Computed values

r2SCAN predicts that an In atom (bonded to 6 O; 3.86 Å from the defect) at interstitial H (charge +1; as a hydroxyl; nearest metals Ga at 2.4 Å, Ga at 2.5 Å, In at 2.7 Å, Ga at 2.8 Å and In at 3.5 Å) in low-density a-InGaZnO4 model with ρ = 5.53 g·cm⁻³ (remark: such values missed their lab check, which had only other elements; a learned potential made the glass) has a C_Q (e²qQ/h) of ¹¹⁵In of 157 MHz and a η_Q of 0.75.